| formula | system | functional | remark | vacuum-level shift upon adsorption (vs. the adsorbate-free surface) [eV] |
|---|---|---|---|---|
| am-SiO₂ with a surface OH concentration of 4.1 per nm² | adsorbed product of the step O-H* + O-Ru(EtCp)* → (O)2Ru* + EtCpH (earlier: Ru(EtCp)(dmpd) binds at O-H and loses dmpd as Hdmpd; dmpd = 2,4-dimethylpentadienyl), coverage 0.69 per nm² | r2SCAN on r2SCAN+rVV10 geometries | one small patch, and a learned potential made the glass; the surface is metastable, as it has a lower form; the product may have lower forms | -0.09 |
| hydroxylated α-Al₂O₃ (0001) facet with bridge-bonded OH at a surface concentration of 15.3/nm² | intact adsorbed (2,4-dimethylpentadienyl)(ethylcyclopentadienyl)ruthenium, coverage 0.73 per nm² | r2SCAN on r2SCAN+rVV10 geometries | - | 0.00 |
| bare monoclinic HfO2(-111) | reacted tBuOH (split into C4H9O (on Hf) and H (on O)), coverage 0.76 per nm² | r2SCAN on r2SCAN+rVV10 geometries | other products may be lower | -0.46 |